{"compound": "In-Zn-O in the amorphous phase (In:Zn at. ratio 1:2)", "system": "O atom (neighbours Zn at 1.97 Å (which has 4 O), In at 2.07 Å (5 O), Zn at 2.10 Å (5 O), Zn at 2.41 Å (4 O); 2.37 Å from the defect) at an O vacancy (charge +2; the missing O was bonded to 2 In and 2 Zn; nearest metals Zn at 2.3 Å, Zn at 2.3 Å, In at 2.7 Å, In at 3.0 Å and Zn at 3.0 Å)", "method": "r2SCAN ΔSCF", "remark": "not checked against measurements; a learned potential made the glass; without the cell's charged background, about 0.2 eV higher per unit of positive charge", "core-level O 1s binding-energy shift (relative to its element's mean in the defect-free film) [eV]": 0.23}
{"compound": "zinc-blende Si0.5Ge0.5", "space_group": "F-43m, #216", "system": "Hg dopant on a Si site, an ordered alloy, charge -1, spin 1/2, about Cs symmetry, nucleus: Hg with 4 Ge at 2.50 to 2.63 Å, part of the defect, 2.63 Å from the atom with the most spin", "method": "HSE06 hybrid DFT", "remark": "sensitive to the k-mesh", "net spin on the atom (in its Voronoi cell) [electrons]": 0.122, "net s spin on the atom (in its PAW sphere) [electrons]": -0.004, "net p spin on the atom (in its PAW sphere) [electrons]": 0.061, "net d spin on the atom (in its PAW sphere) [electrons]": 0.018}